DFT results

DFT (LDA) predicts that substitutional Cd on the Sn site (Cd_Sn) in SnAgLi₂ (Fm3̄m) (1-in-8 replacement) has a lattice constant a of 6.305 Å, a mean distance from the doped site to its 8 nearest neighbours of 2.726 Å and a change in volume per atom of -0.330 %.
DFT (PBEsol) gives a (111)-oriented slab of Au (gold) (approx. thickness 12 Å, Pd instead of the outermost Au) a distance from a replaced site to the nearest atom of the rest of the film of 2.775 Å.
DFT (PBEsol) gives chalcopyrite cadmium silicon arsenide (remark: doubtful) a static dielectric constant of 16.0.
vdW-DF-cx gives the (100) surface of NiTiSi₂ (Pmn2₁) (film thickness 5.7 Å) a computed band gap of 0.00 eV.